Calculated properties

* gaseous BCpMe2, name: (cyclopentadienyl)dimethylborane: binary-encounter-Bethe (BEB) theory on Hartree-Fock orbitals with an ωB97M-V threshold (remark: not checked against measurements) electron-impact total ionization cross section (TICS) at 10 eV 0.369 Å², electron-impact total ionization cross section (TICS) at 12 eV 1.01 Å², electron-impact total ionization cross section (TICS) at 15 eV 2.56 Å², electron-impact total ionization cross section (TICS) at 20 eV 6.55 Å², electron-impact total ionization cross section (TICS) at 30 eV 12.6 Å², electron-impact total ionization cross section (TICS) at 50 eV 17.6 Å²
* gaseous Ga(EtCp)Me2, name: (ethylcyclopentadienyl)dimethylgallium: binary-encounter-Bethe (BEB) theory on G0W0 levels//ωB97X-D3(BJ) (remark: not checked against measurements) electron-impact total ionization cross section (TICS) at 10 eV 0.754 Å², electron-impact total ionization cross section (TICS) at 12 eV 1.87 Å², electron-impact total ionization cross section (TICS) at 15 eV 4.85 Å², electron-impact total ionization cross section (TICS) at 20 eV 11.1 Å², electron-impact total ionization cross section (TICS) at 30 eV 19.9 Å², electron-impact total ionization cross section (TICS) at 50 eV 26.8 Å²
* gaseous V(tBu)Cl3, name: (tert-butyl)trichlorovanadium: binary-encounter-Bethe (BEB) theory on G0W0 levels//ωB97X-D3(BJ) (remark: not checked against measurements) electron-impact total ionization cross section (TICS) at 10 eV 0.0585 Å², electron-impact total ionization cross section (TICS) at 12 eV 0.565 Å², electron-impact total ionization cross section (TICS) at 15 eV 3.49 Å², electron-impact total ionization cross section (TICS) at 20 eV 9.36 Å², electron-impact total ionization cross section (TICS) at 30 eV 17.5 Å², electron-impact total ionization cross section (TICS) at 50 eV 24.1 Å²
* gaseous Si(CH2Ph)Cl3, name: (benzyl)trichlorosilane: binary-encounter-Bethe (BEB) theory on G0W0 levels//ωB97X-D3(BJ) (remark: not checked against measurements) electron-impact total ionization cross section (TICS) at 10 eV 0.276 Å², electron-impact total ionization cross section (TICS) at 12 eV 1.02 Å², electron-impact total ionization cross section (TICS) at 15 eV 4.24 Å², electron-impact total ionization cross section (TICS) at 20 eV 11.0 Å², electron-impact total ionization cross section (TICS) at 30 eV 20.5 Å², electron-impact total ionization cross section (TICS) at 50 eV 28.1 Å²
* gaseous FeCp(SiH3)(CO), name: carbonyl(cyclopentadienyl)(silyl)iron: binary-encounter-Bethe (BEB) theory on G0W0 levels//ωB97X-D3(BJ) (remark: not checked against measurements) electron-impact total ionization cross section (TICS) at 10 eV 0.520 Å², electron-impact total ionization cross section (TICS) at 12 eV 1.55 Å², electron-impact total ionization cross section (TICS) at 15 eV 3.77 Å², electron-impact total ionization cross section (TICS) at 20 eV 8.33 Å², electron-impact total ionization cross section (TICS) at 30 eV 15.3 Å², electron-impact total ionization cross section (TICS) at 50 eV 21.2 Å²
* gaseous AsFCl, name: chlorofluoroarsenic: binary-encounter-Bethe (BEB) theory on G0W0 levels//ωB97X-D3(BJ) (remark: not checked against measurements) electron-impact total ionization cross section (TICS) at 10 eV 0.0892 Å², electron-impact total ionization cross section (TICS) at 12 eV 0.287 Å², electron-impact total ionization cross section (TICS) at 15 eV 1.14 Å², electron-impact total ionization cross section (TICS) at 20 eV 2.89 Å², electron-impact total ionization cross section (TICS) at 30 eV 5.42 Å², electron-impact total ionization cross section (TICS) at 50 eV 7.50 Å²
* gaseous EtCp, name: ethylcyclopentadienyl radical: binary-encounter-Bethe (BEB) theory on Hartree-Fock orbitals with an ωB97M-V threshold (remark: not checked against measurements; its ionization threshold is unsure) electron-impact total ionization cross section (TICS) at 10 eV 0.608 Å², electron-impact total ionization cross section (TICS) at 12 eV 1.24 Å²
* gaseous Zr(OMe)4, name: tetramethoxozirconium: binary-encounter-Bethe (BEB) theory on G0W0 levels//ωB97X-D3(BJ) (remark: not checked against measurements) electron-impact total ionization cross section (TICS) at 10 eV 0.0144 Å², electron-impact total ionization cross section (TICS) at 12 eV 1.07 Å², electron-impact total ionization cross section (TICS) at 15 eV 3.14 Å², electron-impact total ionization cross section (TICS) at 20 eV 8.37 Å², electron-impact total ionization cross section (TICS) at 30 eV 15.9 Å², electron-impact total ionization cross section (TICS) at 50 eV 22.6 Å²
* gaseous Si(CH2Ph)F3, name: (benzyl)trifluorosilane: binary-encounter-Bethe (BEB) theory on G0W0 levels//ωB97X-D3(BJ) (remark: not checked against measurements) electron-impact total ionization cross section (TICS) at 10 eV 0.222 Å², electron-impact total ionization cross section (TICS) at 12 eV 0.878 Å², electron-impact total ionization cross section (TICS) at 15 eV 2.44 Å², electron-impact total ionization cross section (TICS) at 20 eV 6.41 Å², electron-impact total ionization cross section (TICS) at 30 eV 13.3 Å², electron-impact total ionization cross section (TICS) at 50 eV 19.5 Å²
* gaseous BHBr, name: bromohydridoboron: binary-encounter-Bethe (BEB) theory on G0W0 levels//ωB97X-D3(BJ) (remark: not checked against measurements) electron-impact total ionization cross section (TICS) at 10 eV 0.138 Å², electron-impact total ionization cross section (TICS) at 12 eV 0.378 Å², electron-impact total ionization cross section (TICS) at 15 eV 1.38 Å², electron-impact total ionization cross section (TICS) at 20 eV 3.08 Å², electron-impact total ionization cross section (TICS) at 30 eV 5.19 Å², electron-impact total ionization cross section (TICS) at 50 eV 6.58 Å²
* gaseous Zr(vinyl)4, name: tetravinylzirconium: binary-encounter-Bethe (BEB) theory on Hartree-Fock orbitals with an ωB97M-V threshold (remark: not checked against measurements) electron-impact total ionization cross section (TICS) at 10 eV 0.219 Å², electron-impact total ionization cross section (TICS) at 12 eV 1.84 Å²
* gaseous GaMe3(CO), name: carbonyltrimethylgallium: binary-encounter-Bethe (BEB) theory on G0W0 levels//ωB97X-D3(BJ) (remark: not checked against measurements) electron-impact total ionization cross section (TICS) at 10 eV 0.113 Å², electron-impact total ionization cross section (TICS) at 12 eV 0.664 Å², electron-impact total ionization cross section (TICS) at 15 eV 2.17 Å², electron-impact total ionization cross section (TICS) at 20 eV 5.67 Å², electron-impact total ionization cross section (TICS) at 30 eV 10.8 Å², electron-impact total ionization cross section (TICS) at 50 eV 15.1 Å²
* gaseous S(OH)(OtBu), name: (tert-butoxo)(hydroxo)sulfur: binary-encounter-Bethe (BEB) theory on G0W0 levels//ωB97X-D3(BJ) (remark: not checked against measurements) electron-impact total ionization cross section (TICS) at 10 eV 0.222 Å², electron-impact total ionization cross section (TICS) at 12 eV 0.701 Å², electron-impact total ionization cross section (TICS) at 15 eV 2.29 Å², electron-impact total ionization cross section (TICS) at 20 eV 6.28 Å², electron-impact total ionization cross section (TICS) at 30 eV 12.3 Å², electron-impact total ionization cross section (TICS) at 50 eV 17.5 Å²
* gaseous PMe2(NCO), name: (isocyanato)dimethylphosphine: binary-encounter-Bethe (BEB) theory on G0W0 levels//ωB97X-D3(BJ) (remark: not checked against measurements) electron-impact total ionization cross section (TICS) at 10 eV 0.154 Å², electron-impact total ionization cross section (TICS) at 12 eV 0.606 Å², electron-impact total ionization cross section (TICS) at 15 eV 1.75 Å², electron-impact total ionization cross section (TICS) at 20 eV 4.83 Å², electron-impact total ionization cross section (TICS) at 30 eV 9.49 Å², electron-impact total ionization cross section (TICS) at 50 eV 13.4 Å²
* gaseous Sb(SiMe3), name: (trimethylsilyl)antimony: binary-encounter-Bethe (BEB) theory on G0W0 levels//ωB97X-D3(BJ) (remark: not checked against measurements) electron-impact total ionization cross section (TICS) at 10 eV 0.969 Å², electron-impact total ionization cross section (TICS) at 12 eV 2.35 Å², electron-impact total ionization cross section (TICS) at 15 eV 4.75 Å², electron-impact total ionization cross section (TICS) at 20 eV 9.39 Å², electron-impact total ionization cross section (TICS) at 30 eV 15.1 Å², electron-impact total ionization cross section (TICS) at 50 eV 18.6 Å²
* gaseous SiH3(hmds), name: (bis(trimethylsilyl)amino)silane: binary-encounter-Bethe (BEB) theory on G0W0 levels//ωB97X-D3(BJ) (remark: not checked against measurements) electron-impact total ionization cross section (TICS) at 10 eV 0.108 Å², electron-impact total ionization cross section (TICS) at 12 eV 0.900 Å², electron-impact total ionization cross section (TICS) at 15 eV 4.29 Å², electron-impact total ionization cross section (TICS) at 20 eV 12.4 Å², electron-impact total ionization cross section (TICS) at 30 eV 23.3 Å², electron-impact total ionization cross section (TICS) at 50 eV 31.4 Å²
* gaseous Pt(C2Me2)(CO)2, name: (2-butyne)dicarbonylplatinum: binary-encounter-Bethe (BEB) theory on G0W0 levels//ωB97X-D3(BJ) (remark: not checked against measurements) electron-impact total ionization cross section (TICS) at 10 eV 0.497 Å², electron-impact total ionization cross section (TICS) at 12 eV 1.82 Å², electron-impact total ionization cross section (TICS) at 15 eV 3.99 Å², electron-impact total ionization cross section (TICS) at 20 eV 8.85 Å², electron-impact total ionization cross section (TICS) at 30 eV 16.1 Å², electron-impact total ionization cross section (TICS) at 50 eV 22.0 Å²
* gaseous InMe2(acac), name: (acetylacetonato)dimethylindium: binary-encounter-Bethe (BEB) theory on G0W0 levels//ωB97X-D3(BJ) (remark: not checked against measurements) electron-impact total ionization cross section (TICS) at 10 eV 0.309 Å², electron-impact total ionization cross section (TICS) at 12 eV 1.27 Å², electron-impact total ionization cross section (TICS) at 15 eV 3.67 Å², electron-impact total ionization cross section (TICS) at 20 eV 9.35 Å², electron-impact total ionization cross section (TICS) at 30 eV 17.7 Å², electron-impact total ionization cross section (TICS) at 50 eV 25.0 Å²
* gaseous FeF(CO)4, name: tetracarbonylfluoroiron: binary-encounter-Bethe (BEB) theory on Hartree-Fock orbitals with an ωB97M-V threshold (remark: not checked against measurements; its ionization threshold is unsure) electron-impact total ionization cross section (TICS) at 10 eV 0.209 Å², electron-impact total ionization cross section (TICS) at 12 eV 0.430 Å², electron-impact total ionization cross section (TICS) at 15 eV 0.792 Å², electron-impact total ionization cross section (TICS) at 20 eV 2.20 Å²
* gaseous MoF2(OH), name: difluoro(hydroxo)molybdenum: binary-encounter-Bethe (BEB) theory on Hartree-Fock orbitals with an ωB97M-V threshold (remark: not checked against measurements) electron-impact total ionization cross section (TICS) at 10 eV 0.0595 Å², electron-impact total ionization cross section (TICS) at 12 eV 0.280 Å², electron-impact total ionization cross section (TICS) at 15 eV 0.683 Å², electron-impact total ionization cross section (TICS) at 20 eV 1.86 Å²
* gaseous Cu(hfac), name: (hexafluoroacetylacetonato)copper: binary-encounter-Bethe (BEB) theory on Hartree-Fock orbitals with an ωB97M-V threshold (remark: not checked against measurements; its ionization threshold is unsure) electron-impact total ionization cross section (TICS) at 10 eV 0.0320 Å²
* gaseous InH2(SMe), name: dihydrido(methanethiolato)indium: binary-encounter-Bethe (BEB) theory on G0W0 levels//ωB97X-D3(BJ) (remark: not checked against measurements) electron-impact total ionization cross section (TICS) at 10 eV 0.223 Å², electron-impact total ionization cross section (TICS) at 12 eV 1.14 Å², electron-impact total ionization cross section (TICS) at 15 eV 2.85 Å², electron-impact total ionization cross section (TICS) at 20 eV 5.77 Å², electron-impact total ionization cross section (TICS) at 30 eV 9.50 Å², electron-impact total ionization cross section (TICS) at 50 eV 12.2 Å²
* gaseous FeF, name: iron monofluoride: binary-encounter-Bethe (BEB) theory on G0W0 levels//ωB97X-D3(BJ) (remark: not checked against measurements; a ground state's spin is unsure) electron-impact total ionization cross section (TICS) at 10 eV 0.237 Å², electron-impact total ionization cross section (TICS) at 12 eV 0.516 Å², electron-impact total ionization cross section (TICS) at 15 eV 1.02 Å², electron-impact total ionization cross section (TICS) at 20 eV 2.05 Å², electron-impact total ionization cross section (TICS) at 30 eV 3.40 Å², electron-impact total ionization cross section (TICS) at 50 eV 4.58 Å²
* gaseous ZnEt2(thf), name: diethyl(tetrahydrofuran)zinc: binary-encounter-Bethe (BEB) theory on G0W0 levels//ωB97X-D3(BJ) (remark: not checked against measurements) electron-impact total ionization cross section (TICS) at 10 eV 0.408 Å², electron-impact total ionization cross section (TICS) at 12 eV 1.17 Å², electron-impact total ionization cross section (TICS) at 15 eV 4.00 Å², electron-impact total ionization cross section (TICS) at 20 eV 9.80 Å², electron-impact total ionization cross section (TICS) at 30 eV 18.6 Å², electron-impact total ionization cross section (TICS) at 50 eV 26.1 Å²
* gaseous H2NCH2CH2NH2, name: ethylenediamine: binary-encounter-Bethe (BEB) theory on G0W0 levels//ωB97X-D3(BJ) (remark: not checked against measurements) electron-impact total ionization cross section (TICS) at 10 eV 0.0879 Å², electron-impact total ionization cross section (TICS) at 12 eV 0.575 Å², electron-impact total ionization cross section (TICS) at 15 eV 1.61 Å², electron-impact total ionization cross section (TICS) at 20 eV 3.94 Å², electron-impact total ionization cross section (TICS) at 30 eV 7.57 Å², electron-impact total ionization cross section (TICS) at 50 eV 10.7 Å²
* gaseous NbPhF4, name: tetrafluoro(phenyl)niobium: binary-encounter-Bethe (BEB) theory on G0W0 levels//ωB97X-D3(BJ) (remark: not checked against measurements) electron-impact total ionization cross section (TICS) at 10 eV 0.0431 Å², electron-impact total ionization cross section (TICS) at 12 eV 0.689 Å², electron-impact total ionization cross section (TICS) at 15 eV 2.12 Å², electron-impact total ionization cross section (TICS) at 20 eV 6.26 Å², electron-impact total ionization cross section (TICS) at 30 eV 13.1 Å², electron-impact total ionization cross section (TICS) at 50 eV 19.4 Å²
* gaseous RhBr(CO), name: bromo(carbonyl)rhodium: binary-encounter-Bethe (BEB) theory on Hartree-Fock orbitals with an ωB97M-V threshold (remark: not checked against measurements) electron-impact total ionization cross section (TICS) at 10 eV 0.201 Å², electron-impact total ionization cross section (TICS) at 12 eV 1.09 Å²
* gaseous TiH3, name: titanium trihydride: binary-encounter-Bethe (BEB) theory on G0W0 levels//ωB97X-D3(BJ) (remark: not checked against measurements) electron-impact total ionization cross section (TICS) at 10 eV 0.0424 Å², electron-impact total ionization cross section (TICS) at 12 eV 0.426 Å², electron-impact total ionization cross section (TICS) at 15 eV 1.53 Å², electron-impact total ionization cross section (TICS) at 20 eV 2.97 Å², electron-impact total ionization cross section (TICS) at 30 eV 4.54 Å², electron-impact total ionization cross section (TICS) at 50 eV 5.50 Å²
* gaseous WH2Cl2, name: dichlorodihydridotungsten: binary-encounter-Bethe (BEB) theory on G0W0 levels//ωB97X-D3(BJ) (remark: not checked against measurements) electron-impact total ionization cross section (TICS) at 10 eV 0.195 Å², electron-impact total ionization cross section (TICS) at 12 eV 0.500 Å², electron-impact total ionization cross section (TICS) at 15 eV 2.25 Å², electron-impact total ionization cross section (TICS) at 20 eV 5.67 Å², electron-impact total ionization cross section (TICS) at 30 eV 9.82 Å², electron-impact total ionization cross section (TICS) at 50 eV 12.7 Å²
* gaseous AlBr2, name: aluminium dibromide: binary-encounter-Bethe (BEB) theory on G0W0 levels//ωB97X-D3(BJ) (remark: not checked against measurements) electron-impact total ionization cross section (TICS) at 10 eV 0.177 Å², electron-impact total ionization cross section (TICS) at 12 eV 0.809 Å², electron-impact total ionization cross section (TICS) at 15 eV 3.03 Å², electron-impact total ionization cross section (TICS) at 20 eV 6.24 Å², electron-impact total ionization cross section (TICS) at 30 eV 9.77 Å², electron-impact total ionization cross section (TICS) at 50 eV 11.8 Å²
* gaseous ZnEt(NHtBu), name: (tert-butylamido)(ethyl)zinc: binary-encounter-Bethe (BEB) theory on G0W0 levels//ωB97X-D3(BJ) (remark: not checked against measurements) electron-impact total ionization cross section (TICS) at 10 eV 0.381 Å², electron-impact total ionization cross section (TICS) at 12 eV 1.05 Å², electron-impact total ionization cross section (TICS) at 15 eV 3.38 Å², electron-impact total ionization cross section (TICS) at 20 eV 8.37 Å², electron-impact total ionization cross section (TICS) at 30 eV 15.6 Å², electron-impact total ionization cross section (TICS) at 50 eV 21.8 Å²
* gaseous MoCl2(NCMe), name: (acetonitrile)dichloromolybdenum: binary-encounter-Bethe (BEB) theory on G0W0 levels//ωB97X-D3(BJ) (remark: not checked against measurements) electron-impact total ionization cross section (TICS) at 10 eV 0.233 Å², electron-impact total ionization cross section (TICS) at 12 eV 0.789 Å², electron-impact total ionization cross section (TICS) at 15 eV 3.11 Å², electron-impact total ionization cross section (TICS) at 20 eV 7.49 Å², electron-impact total ionization cross section (TICS) at 30 eV 13.3 Å², electron-impact total ionization cross section (TICS) at 50 eV 17.9 Å²